Compound & Symmetry & Functional & Remark & D(E) averaged from about 0.2 eV below to about 0.2 eV above E_F [states/eV per atom] \\
\hline
hexagonal NiCu & P6₃/mmc & GGA-PBE & doubtful & 0.851 \\